Calculated properties

collision-limit rate theory on CCSD(T)//ωB97X-D3(BJ) predicts that TaI₅ + BH₃ → TaHI₄ + BH₂I (gas-phase ligand exchange) (remark: not checked against measurements; no saddle was found, and the real rate may be far lower; one step's saddle wasn't found in DFT) has a log10 of an upper limit on the rate constant (cm³ molecule⁻¹ s⁻¹) at 100 °C in the high-pressure limit of -11.7, a log10 of an upper limit on the rate constant (cm³ molecule⁻¹ s⁻¹) at 200 °C in the high-pressure limit of -10.9, a log10 of an upper limit on the rate constant (cm³ molecule⁻¹ s⁻¹) at 300 °C in the high-pressure limit of -10.3 and a log10 of an upper limit on the rate constant (cm³ molecule⁻¹ s⁻¹) at 400 °C in the high-pressure limit of -9.9.
PBEsol on rescaled r²SCAN geometries gives a free-standing 0.72 nm thick (0001) film of TaN in P-6m2 (5 atomic layers, both faces Ta-terminated, with 6.7 Cl atoms/nm² adsorbed in an ordered layer on the top face, 300 K, current along [11-20]) (remark: not checked against measurements; a slightly lower magnetic state may exist; the adsorbed atoms are so close that they probably repel and overlap) a ballistic conductance per unit width of 4.58 G₀/nm, a specific ballistic conductance G_b/A of 0.494 ×10¹⁵ S/m², a ballistic conductance per unit area relative to bulk of 10.6 and a CRTA conductivity divided by the bulk value at identical τ of 9.11.